DFT results

Formula  Symmetry  System  Method  Remark  Result
Ba4In6O13  No. 45  electrons as charge carriers  HSE06 with spin–orbit coupling  -  maximum power factor divided by relaxation time at 300 K 2.2 ×10¹⁰ W/(m K² s); maximum power factor divided by relaxation time at 600 K 5.9 ×10¹⁰ W/(m K² s); maximum power factor divided by relaxation time at 900 K 10 ×10¹⁰ W/(m K² s)
Y2GeTaN5  No. 36  hole-type charge carriers  HSE06 with spin–orbit coupling  -  maximum power factor divided by relaxation time at 300 K 5.3 ×10¹⁰ W/(m K² s); maximum power factor divided by relaxation time at 600 K 15 ×10¹⁰ W/(m K² s); maximum power factor divided by relaxation time at 900 K 24 ×10¹⁰ W/(m K² s)
Sr3Cu2Sc2O5S2  I4/mmm  electrons  r²SCAN with spin–orbit coupling  -  maximum S²σ/τ at 600 K for abs(S) ≥ 100 μV/K 6.3 ×10¹⁰ W/(m K² s); maximum S²σ/τ at 900 K for abs(S) ≥ 100 μV/K 12 ×10¹⁰ W/(m K² s)
ZnInGaSe3S  No. 1  electrons as charge carriers  HSE06 with spin–orbit coupling  -  maximum S²σ/τ at 900 K for abs(S) ≥ 100 μV/K 8.7 ×10¹⁰ W/(m K² s)
MgAs4  No. 92  electrons as charge carriers  r²SCAN with spin–orbit coupling  The undoped crystal's own electrons and holes change the coefficient by 10 μV/K or more up to 10¹⁸ per cm³ at 900 K, and the second set's often at heavier doping and lower temperature too. Those values hang on the gap, and on giving electrons and holes the same relaxation time. r2SCAN usually makes a gap too narrow. HSE06 gives these bands a gap of 1.45 eV  maximum power factor divided by relaxation time at 300 K 8.0 ×10¹⁰ W/(m K² s); maximum power factor divided by relaxation time at 600 K 22 ×10¹⁰ W/(m K² s); maximum power factor divided by relaxation time at 900 K 43 ×10¹⁰ W/(m K² s)
skippenite (Bi2TeSe2)  -  electrons as charge carriers  r²SCAN with spin–orbit coupling  The undoped crystal's own electrons and holes change the coefficient by 10 μV/K or more up to 10¹⁸ per cm³ at 300 K, up to 10¹⁹ at 600 K and up to 10²⁰ at 900 K, and the second set's often at heavier doping and lower temperature too. Those values hang on the gap, and on giving electrons and holes the same relaxation time. r2SCAN usually makes a gap too narrow. HSE06 gives these bands a gap of 0.19 eV  maximum power factor divided by relaxation time at 300 K 2.0 ×10¹⁰ W/(m K² s); maximum power factor divided by relaxation time at 600 K 6.9 ×10¹⁰ W/(m K² s); maximum power factor divided by relaxation time at 900 K 16 ×10¹⁰ W/(m K² s)
WO2(TeO3)  No. 9  hole-type charge carriers  HSE06 with spin–orbit coupling  -  maximum power factor divided by relaxation time at 300 K 12 ×10¹⁰ W/(m K² s); maximum power factor divided by relaxation time at 600 K 29 ×10¹⁰ W/(m K² s); maximum power factor divided by relaxation time at 900 K 39 ×10¹⁰ W/(m K² s)
Mg2ZnCrN4  No. 121  electrons as charge carriers  HSE06 with spin–orbit coupling  -  maximum power factor divided by relaxation time at 300 K 5.5 ×10¹⁰ W/(m K² s); maximum power factor divided by relaxation time at 600 K 16 ×10¹⁰ W/(m K² s); maximum power factor divided by relaxation time at 900 K 28 ×10¹⁰ W/(m K² s)
beta-barium hexafluorozirconate  -  hole-type charge carriers  r²SCAN with spin–orbit coupling  -  maximum power factor divided by relaxation time at 300 K 14 ×10¹⁰ W/(m K² s); maximum power factor divided by relaxation time at 600 K 20 ×10¹⁰ W/(m K² s); maximum power factor divided by relaxation time at 900 K 20 ×10¹⁰ W/(m K² s)
GaAl3N4  Pm  electrons  HSE06 with spin–orbit coupling  -  maximum power factor divided by relaxation time at 300 K 2.2 ×10¹⁰ W/(m K² s); maximum power factor divided by relaxation time at 600 K 6.1 ×10¹⁰ W/(m K² s); maximum power factor divided by relaxation time at 900 K 11 ×10¹⁰ W/(m K² s)
TlTmS2  No. 166  hole-type charge carriers  r²SCAN with spin–orbit coupling  -  maximum power factor divided by relaxation time at 300 K 3.1 ×10¹⁰ W/(m K² s); maximum power factor divided by relaxation time at 600 K 8.3 ×10¹⁰ W/(m K² s); maximum power factor divided by relaxation time at 900 K 15 ×10¹⁰ W/(m K² s)
alpha-Al2O3  R-3c  holes  r²SCAN with spin–orbit coupling  -  maximum power factor divided by relaxation time at 300 K 25 ×10¹⁰ W/(m K² s); maximum power factor divided by relaxation time at 600 K 48 ×10¹⁰ W/(m K² s); maximum power factor divided by relaxation time at 900 K 61 ×10¹⁰ W/(m K² s)